Simulation summary

With HSE06, we obtain for interstitial H paired with interstitial Fe (H(i)–Fe(i)) in Si (charge +2, spin 3/2, about Cs symmetry, nucleus: Si with 1 H at 1.59 Å, 3 Si at 2.34 to 2.41 Å and 1 Fe at 2.47 Å, 2.47 Å from the atom with the most spin) (remark: rough, as it's sensitive to the k-mesh; the isotropic part lacks core polarization) a ²⁹Si A-tensor principal component of least magnitude of -1.87 MHz, an intermediate-magnitude principal value of the ²⁹Si hyperfine tensor of -4.23 MHz and a largest-magnitude principal value of the ²⁹Si hyperfine tensor of -12.3 MHz. With HSE06, we obtain for C on Si's site next to Ga on Si's site in α-quartz SiO2 [P3221] (charge 0, spin 1/2, about C1 symmetry, nucleus: Si with 4 O at 1.60 to 1.66 Å, 1.66 Å from the atom with the most spin) (remark: the isotropic part lacks core polarization) a ²⁹Si A-tensor principal component of least magnitude of 38.1 MHz, an intermediate-magnitude principal value of the ²⁹Si hyperfine tensor of 40.5 MHz and a largest-magnitude principal value of the ²⁹Si hyperfine tensor of 41.3 MHz. With HSE06, we obtain for interstitial O paired with interstitial O (O(i)–O(i)) in 4H-SiC (4H polytype, charge +1, spin 1/2, about Cs symmetry, nucleus: Si with 4 C at 1.81 to 1.89 Å, 1.81 Å from the atom with the most spin, mean of 2 alike) (remark: this charge is never the stable one; the isotropic part lacks core polarization) a ²⁹Si A-tensor principal component of least magnitude of 24.1 MHz, an intermediate-magnitude principal value of the ²⁹Si hyperfine tensor of 24.9 MHz and a largest-magnitude principal value of the ²⁹Si hyperfine tensor of 27.7 MHz.